formula; symmetry; system; method; remark; result
La2FeAlO6; C2/m; Si substituting for Al, 1 in 4; r2SCAN+rVV10; not the ground state; "total spin moment per cell 19 μ_B; maximum spin magnetic moment on a single atom 3.986 μ_B"
Sr2SnO4; P42/ncm; Gd substituting for Sr, 1 in 8; DFT-HSE06; doubtful; "total spin moment per cell 7 μ_B; maximum spin magnetic moment on a single atom 6.919 μ_B"
MgZn4S3Te2; Cm; neutral Cu interstitial, 30-atom cell; DFT-HSE06; doubtful; "total spin moment per cell 0.500 μ_B; maximum spin magnetic moment on a single atom 0.048 μ_B"
ScAl2N3; I-4m2; Sn substituting for Al, 1 in 10; mBJ; doubtful; "total spin moment per cell 0.000 μ_B; maximum spin magnetic moment on a single atom 0.000 μ_B"
In₃P₂As; Pmm2, no. 25; neutral antisite In on the As sublattice (InAs), simulation box of 24 atoms; DFT-PBEsol; doubtful; "total spin moment per cell 0.498 μ_B; maximum spin magnetic moment on a single atom 0.067 μ_B"
HfSn₂GeO₈; Cmmm, no. 65; neutral Sn-site vacancy (VSn), simulation box of 24 atoms; TM; -; "total spin moment per cell 4.001 μ_B; maximum spin magnetic moment on a single atom 0.641 μ_B"
Pt₇Cu₅; Pmm2, no. 25; Co incorporated on the Pt sublattice (CoPt) (site 5 of 5), 4.76% Co doping; DFT-r2SCAN; doubtful; total spin moment per cell 2.975 μ_B
GaAlS₃; R32, no. 155; Sb incorporated on the S sublattice (SbS) (site 1 of 2), on 1 of 24 sublattice sites; DFT-r2SCAN; -; "total spin moment per cell 1 μ_B; maximum spin magnetic moment on a single atom 0.249 μ_B"
CaRuO₄; I4₁, no. 80; neutral O interstitial (Oᵢ), simulation box of 24 atoms; r2SCAN+rVV10; -; "total spin moment per cell 0.000 μ_B; maximum spin magnetic moment on a single atom 0.912 μ_B"
ramsdellite TiO₂; -; Gd incorporated on the Ti sublattice (GdTi), on 1 of 8 sublattice sites; DFT-r2SCAN; -; "total spin moment per cell 6 μ_B; maximum spin magnetic moment on a single atom 6.747 μ_B"
ScIn4AlN6; C2; neutral In vacancy (site 3 of 4), 36-atom cell; PBEsol+SOC; -; "total spin moment per cell 3 μ_B; maximum spin magnetic moment on a single atom 0.501 μ_B; max. abs. orbital moment on a single atom 0.001 μ_B"
Mg₂Cd₃ZnS₆; P3m1, no. 156; In incorporated on the Cd sublattice (InCd) (site 1 of 3), on 1 of 12 sublattice sites; HSE12s; doubtful; "total spin moment per cell 0.500 μ_B; maximum spin magnetic moment on a single atom 0.141 μ_B"